formula  space group  theory  remark  result
orthorhombic AgPSe  Pnma  r2SCAN+rVV10  -  crystal elongation from the Wulff construction 1.06; flatness of the minimum-surface-energy crystal shape 1.062; relative area of the most exposed facet family in the Wulff construction 40 %; area-weighted mean surface energy from the Wulff construction 0.39 J/m²; formation energy E_f of 5 nm NPs 0.014 eV/atom; sphericity of the Wulff shape 0.87
orthorhombic Fe3Zn  Cmmm  r2SCAN  -  crystal elongation from the Wulff construction 1; flatness of the minimum-surface-energy crystal shape 1.12; relative area of the most exposed facet family in the Wulff construction 23 %; area-weighted mean surface energy from the Wulff construction 2.06 J/m²; formation energy E_f of 5 nm NPs 0.196 eV/atom; sphericity of the Wulff shape 0.96
cubic Ti7TaC8  Fm-3m  r2SCAN  -  crystal elongation from the Wulff construction 1; flatness of the minimum-surface-energy crystal shape 1; area-weighted mean surface energy from the Wulff construction 1.755 J/m²; formation energy E_f of 5 nm NPs -0.812 eV/atom
scheelite-type ThGeO4  -  r2SCAN  -  crystal elongation from the Wulff construction 1; flatness of the minimum-surface-energy crystal shape 1.14; relative area of the most exposed facet family in the Wulff construction 36 %; area-weighted mean surface energy from the Wulff construction 1.22 J/m²; formation energy E_f of 5 nm NPs -2.885 eV/atom; sphericity of the Wulff shape 0.96
orthorhombic HfCuGe  Pnma  r2SCAN  -  crystal elongation from the Wulff construction 1.02; flatness of the minimum-surface-energy crystal shape 1.03; relative area of the most exposed facet family in the Wulff construction 30 %; area-weighted mean surface energy from the Wulff construction 1.70 J/m²; formation energy E_f of 5 nm NPs -0.323 eV/atom; sphericity of the Wulff shape 0.95
Ti3AlC2  P63/mmc  r2SCAN  -  crystal elongation from the Wulff construction 1.06; flatness of the minimum-surface-energy crystal shape 1; relative area of the most exposed facet family in the Wulff construction 41 %; area-weighted mean surface energy from the Wulff construction 2.26 J/m²; formation energy E_f of 5 nm NPs -0.648 eV/atom; sphericity of the Wulff shape 0.91
orthorhombic Mn4Rh2As3  Amm2  r2SCAN  -  crystal elongation from the Wulff construction 1.09; flatness of the minimum-surface-energy crystal shape 1.07; area-weighted mean surface energy from the Wulff construction 1.00 J/m²; formation energy E_f of 5 nm NPs -0.348 eV/atom; sphericity of the Wulff shape 0.92
CdSnBi2  I-42d  r2SCAN+rVV10  with most of the surface rearranged  crystal elongation from the Wulff construction 1.04; flatness of the minimum-surface-energy crystal shape 1; relative area of the most exposed facet family in the Wulff construction 49 %; area-weighted mean surface energy from the Wulff construction 0.45 J/m²; formation energy E_f of 5 nm NPs 0.212 eV/atom; sphericity of the Wulff shape 0.97